Computed values

We ran RPBE//r2SCAN+rVV10 on the etch step (*N)2(*NH)SiF + COF2(g) → (*N)2SiF2 + *NH(COF) (COF2 breaking the Si-N back bond (to *NH)) on amorphous Si3N4 with 4.3 F and 4.3 NH per nm² (at the Si that starts bonded to F at 1.59, N at 1.69, N at 1.80 and N at 1.84 Å, whose 1.69 Å bond breaks, 1.16 nm² cell) (remark: not checked against measurements; one patch of a glass that a learned potential made; one site of one small amorphous model; the surface is metastable, as it has a lower form) and found that its energy change on adsorption of the intact reactant (negative if bound) is 0.08 eV.
We ran r2SCAN+rVV10 with HSE06 band edges on a Cd atom occupying an In lattice site (Cd<sub>In</sub>) in ordered In<sub>0.75</sub>Al<sub>0.25</sub>As [No. 215] (atomically ordered alloy) (remark: spin-orbit coupling matters here, and is left out; may be too deep; only probably shallow; this method missed its lab check) and found that its E(-1/0) - E<sub>VBM</sub> is 0.11 eV and its E<sub>CBM</sub> - E(-1/0) is 0.92 eV.
When the etch step (*Si)2(*SiCl)GeCl + HCl(g) → (*Si)(*SiCl)GeCl2 + *SiH (HCl breaking the Ge-Si back bond) on (100)-oriented Si<sub>0.5</sub>Ge<sub>0.5</sub> with a 2×1 surface whose dimer atoms each carry one Cl (Ge site with initial bond lengths Ge-Cl 2.16 Å and Ge-Si 2.40, 2.41, 2.46 Å, breaking the 2.41 Å bond, 1.22 nm² cell) is calculated with transition-state theory on rev-vdW-DF2//r2SCAN+rVV10 (remark: r2SCAN+rVV10 missed its lab check on barriers; a lower path may exist; one random arrangement of the alloy), the log10 of the forward rate per vacant site (s⁻¹) from the gas at a reactant partial pressure of 1 Torr and 25 °C is -23.0, the log10 of the forward rate per vacant site (s⁻¹) from the gas at a reactant partial pressure of 1 Torr and 250 °C is -11.8, the log10 of the forward rate per vacant site (s⁻¹) from the gas at a reactant partial pressure of 1 Torr and 600 °C is -5.8 and the log₁₀ of the surface reaction rate constant k (s⁻¹) from the adsorbed state at 25 °C is -16.4.
When a free-standing (111) film of 6 cation layers cut from polar orthorhombic (Pca21) HfO2 (polar axis c, with 1 × (OH⁻ added on the positive face and H⁺ added on the negative face), doped with 1 Ti for Hf per 45 Å² cell, dopants in the middle layers) is calculated with r2SCAN+rVV10 (remark: not checked against measurements), the mean change on doping in the bond vectors of cation layer 1, counted from the polarization's positive face is 0.00 angstrom, the mean change on doping in the bond vectors of cation layer 2, counted from the polarization's positive face is 0.01 angstrom, the mean change on doping in the bond vectors of cation layer 3, counted from the polarization's positive face is 0.03 angstrom, the mean change on doping in the bond vectors of cation layer 4, counted from the polarization's positive face is 0.07 angstrom, the mean change on doping in the bond vectors of cation layer 5, counted from the polarization's positive face is 0.03 angstrom and the mean change on doping in the bond vectors of cation layer 6, counted from the polarization's positive face is 0.01 angstrom.
When a C atom (in C5H2F6O2; bonded to 2 C and O) of reacted hexafluoroacetylacetone (enol) (turned into C5H3F6O3 (with OH from the slab, on Ge)) on Ge(100)-(2×1), with one OH and one H on each dimer, and every OH on the same side of the row (coverage 0.78 per nm²) is calculated with PBEsol ΔSCF on r2SCAN+rVV10 geometries (remark: its lab check passed, but had no case like this; other products may be lower; less sure, as electrons probably drifted into a level that the hole pulls down), the C 1s core-level binding energy (CLBE, from the surface's pre-adsorption vacuum level, aligned to one measured peak) is 291.71 eV.
We ran r2SCAN+rVV10 on the band of the antisymmetric Si-N stretch of N bonded to two C and Si (mixed with the symmetric N-C stretch of CH3 bonded to N; one mode per cell) at the reacting site after the step O-SiMe3* + SiH(NMe2)3 → O-SiH(NMe2)2* + SiMe3(NMe2) (earlier: SiMe3(NMe2) binds at O-H and loses NMe2 as HNMe2) on α-cristobalite SiO<sub>2</sub>(101) surface with 4.9 single silanol groups per nm² (lateral cell size 1.6 nm²) (remark: the product may have lower forms) and found that its average length of the stretching bonds is 1.718 angstrom and its Cartesian interatomic force constant along the bond is 21.4 eV/Å².
When a 3-atom Nb cluster on Si(111), with one CH3 on each top Si atom (unreacted with the surface) is calculated with PBEsol (remark: the same calculation in r2SCAN+rVV10 missed its lab check; rests on an intact structure that is metastable against reacting with the surface), the energy of the heaped or upright form relative to the flat-lying form is 0.11 eV.
We ran r²SCAN on diffusion of the Ti self-interstitial along the coincidence interface of C54 TiSi2(001) with N-terminated wurtzite AlN(000-1) (matched at 4:9 surface cells, rotated by 0.1°, AlN strained by 2.5% and 1.9%, with a the shortest axis and c the longest) (remark: this method missed its lab check; an idealized interface; the defect's lowest form includes an antisite, and might come apart) and found that its migration energy barrier in the [110] direction is 1.62 eV and its in-plane migration barrier perpendicular to [110] is 1.62 eV.
We ran PBEsol ΔSCF on r2SCAN+rVV10 geometries on an O atom (in C2H7O3Sn; bonded to C and Sn, and to In of the surface) of the adsorbed product of the step O-Sn(OMe)3* + H2O → O-Sn(OH)(OMe)2* + MeOH (earlier: Sn(OMe)4 monomer binds at O-H and loses OMe as MeOH) on amorphous InGaZnO<sub>4</sub> with 6.9 OH groups/nm² (surface coverage 0.86 nm⁻²) (remark: not checked against measurements; one small patch, and a learned potential made the glass; the surface is metastable, as it has a lower form; the product may have lower forms) and found that its core-level O 1s binding-energy shift (relative to O bonded to C and Sn in gaseous Sn(OMe)4) is -0.90 eV.
We ran r2SCAN+rVV10 on one H2O molecule in borosilicate glass (BSG) with 4 B atoms per 15 Si atoms (Si<sub>30</sub>B<sub>8</sub>O<sub>72</sub> cell) (most favorable site in one cell, center to nearest glass atom 2.14 Å before insertion, shortest contact after insertion 1.79 Å for O–B) (remark: not checked against measurements; the glass is a bond-switching model) and found that its solution energy E<sub>sol</sub> (gas-phase reference, negative = bound) is -0.55 eV and its ZPE correction to the solution energy is 0.12 eV.
When the dissociation of adsorbed CH<sub>3</sub>CH(CH<sub>3</sub>)OH to adsorbed CH<sub>3</sub>CH(CH<sub>3</sub>)O and H on Ir(111) with 3.1 preadsorbed acetylacetonate ligands per nm² (1.61 nm² cell, acac: acetylacetonate) is calculated with rev-vdW-DF2 (remark: the layer has a lower arrangement that the search missed; the search may have missed a lower arrangement of the layer), the oxygen-hydrogen distance in the activated complex (bond being broken) is 1.39 angstrom, the magnitude of the imaginary frequency at the transition state in the rigid-slab approximation is 1333 cm⁻¹, the q<sub>ads</sub>(TS), net Bader charge is -0.13 e and the ZPE(TS) − ZPE(reactant state) is -0.20 eV.
When P21/c HfO<sub>2</sub> co-doped with 3.12% La and 3.12% Y on the cation sublattice, charge-compensated by vacancies on 1.56% of O sites (unstressed, disorder represented by a single Hf<sub>30</sub>LaYO<sub>63</sub> quasirandom cell) is calculated with HSE06 on r2SCAN+rVV10 geometries (remark: not checked against measurements), the ΔE relative to the polar Pca2_1 phase is -50.9 meV per formula unit.
We ran PBEsol ΔSCF on r2SCAN+rVV10 geometries on a C atom (bonded to 3 H and N; 5.4 Å above the adsorbate-free surface's top heavy atom; one of 4 alike) of intact adsorbed HfCp(NMe2)3 on hydroxylated anatase TiO<sub>2</sub> (001) facet with 4.7 singly coordinated OH groups per nm² (surface coverage 0.78 nm⁻²) (remark: not checked against measurements; the real surface's full reconstruction is left out; at best metastable, as a reacted form is lower) and found that its C 1s core-level shift relative to C bonded to 3 H and one N in gas-phase CpHf(NMe2)3 is 0.45 eV.
When a N atom occupying a Sb lattice site (N<sub>Sb</sub>) in B3 aluminium antimonide (q = -1, 1 unpaired spin) is calculated with r²SCAN, the on-site spring constant k<sub>min</sub> of nitrogen in the most compliant direction is 8.2 eV/Å², the on-site IFC of N (intermediate axis) is 8.3 eV/Å² and the on-site force constant of N along the stiffest direction is 8.7 eV/Å².
When P42/nmc Hf<sub>0.5</sub>Zr<sub>0.5</sub>O<sub>2</sub> containing 3.12 cation% Al, 3.12 cation% Gd and compensating vacancies on 1.56% of O sites (unstressed, disorder represented by a single Hf<sub>15</sub>Zr<sub>15</sub>AlGdO<sub>63</sub> quasirandom cell) is calculated with PBEsol (remark: not checked against measurements), the pseudocubic short-axis length is 5.068 angstrom, the intermediate axis length of the pseudocubic unit cell is 5.070 angstrom and the longest edge of the pseudocubic cell is 5.171 angstrom.
When SiH<sub>4</sub>* dissociation into SiH<sub>3</sub>* and H* on the Si-terminated (112) surface of tetragonal WSi<sub>2</sub> with 14.5 preadsorbed O atoms per nm² (simulation cell of 1.24 nm² in the surface plane) is calculated with harmonic transition-state theory on rev-vdW-DF2 (remark: this method missed its lab check on clean surfaces' barriers; the surface itself rearranges; the layer rearranges into a lower form than its reference; the layer has a lower arrangement that the search missed; the barrier may be too high, as the path starts above the reactants' lowest state; the layer rearranges into a higher form than its reference, and a lower one may exist; may include a further rebuilding of the surface), the common logarithm of the rate constant of the back reaction in s⁻¹ per site, at 300 °C and unit coverages is -7.0.